{"compound": "orthorhombic ZrCu4Al8 intermetallic", "space_group": "Immm, no. 71", "system": "neutral Al-site vacancy (14-fold site), supercell of 26 atoms", "method": "PBEsol", "density of states within about 0.4 eV of the Fermi energy [states/eV per atom]": 0.301}
{"compound": "tetragonal Ti2Rh intermetallic", "space_group": "I4/mmm, no. 139", "method": "optB88-vdW", "density of states within about 0.4 eV of the Fermi energy [states/eV per atom]": 0.658}
{"compound": "tetragonal ordered Hf0.5Zr0.5CuSn2", "space_group": "P4mm, no. 99", "system": "neutral Zr-site vacancy, supercell of 32 atoms", "method": "PBEsol", "density of states within about 0.4 eV of the Fermi energy [states/eV per atom]": 0.429}
{"compound": "trigonal PtBi2 intermetallic", "space_group": "P-3m1, no. 164", "method": "r2SCAN", "density of states within about 0.4 eV of the Fermi energy [states/eV per atom]": 0.557}
{"compound": "orthorhombic tungsten carbide (W2C3)", "space_group": "Imm2, no. 44", "method": "AM05", "density of states within about 0.4 eV of the Fermi energy [states/eV per atom]": 0.367}
{"compound": "niobium molybdenum sulfide (NbMo3S8)", "system": "neutral Mo-site vacancy (site 3 of 3) in a sheet, supercell of 36 atoms", "method": "PBEsol", "density of states within about 0.4 eV of the Fermi energy [states/eV per atom]": 0.398}
{"compound": "trigonal Ag2CuAl9 intermetallic", "space_group": "P-3, no. 147", "system": "neutral Cu-on-Ag antisite defect, supercell of 36 atoms", "method": "PBEsol", "density of states within about 0.4 eV of the Fermi energy [states/eV per atom]": 0.367}
{"compound": "triclinic CrTiCN", "space_group": "P-1, no. 2", "system": "neutral Cr-site vacancy (next to 4 C and 2 N), supercell of 32 atoms", "method": "HSE06", "density of states within about 0.4 eV of the Fermi energy [states/eV per atom]": 0.119, "DOS spin polarization near E_F [%]": -4.06, "M_tot per cell [μB]": 1.524, "largest single-site spin moment (m_max) [μB]": 2.425}
{"compound": "W3SnS7Se", "space_group": "P3m1", "method": "rev-vdW-DF2", "density of states within about 0.4 eV of the Fermi energy [states/eV per atom]": 0.079}
{"compound": "monoclinic Ta2Mo intermetallic", "space_group": "C2/m, no. 12", "system": "W-on-Mo substitution, 1 of 12 replaced", "method": "OFR2", "density of states within about 0.4 eV of the Fermi energy [states/eV per atom]": 0.871}
{"compound": "orthorhombic iron tungsten boride (FeW7B4)", "space_group": "Amm2, no. 38", "system": "large pair separation", "method": "r2SCAN", "density of states within about 0.4 eV of the Fermi energy [states/eV per atom]": 0.487, "DOS spin polarization near E_F [%]": -4.42, "M_tot per cell [μB]": 4.935, "largest single-site spin moment (m_max) [μB]": 2.493}
{"compound": "monoclinic YAg7Al5 intermetallic", "space_group": "C2, no. 5", "method": "r2SCAN", "density of states within about 0.4 eV of the Fermi energy [states/eV per atom]": 0.277}
{"compound": "hexagonal TaWSe3Te", "space_group": "P-6m2, no. 187", "system": "neutral Se-site vacancy (site 3 of 3), supercell of 36 atoms", "method": "r2SCAN+rVV10", "density of states within about 0.4 eV of the Fermi energy [states/eV per atom]": 0.431}
{"compound": "hexagonal zirconium iron phosphide (ZrFe6P4)", "space_group": "P-6m2, no. 187", "method": "HISS", "density of states within about 0.4 eV of the Fermi energy [states/eV per atom]": 0.240}
{"compound": "tetragonal Ba2CuGa3Al4 intermetallic", "space_group": "P-4m2, no. 115", "system": "neutral Ga-site vacancy (5-fold site), supercell of 30 atoms", "method": "r2SCAN+rVV10", "density of states within about 0.4 eV of the Fermi energy [states/eV per atom]": 0.347}
{"compound": "hexagonal WC", "space_group": "P-6m2, no. 187", "system": "Mg-on-W substitution, 4.17% Mg-doped", "method": "r2SCAN", "density of states within about 0.4 eV of the Fermi energy [states/eV per atom]": 0.234}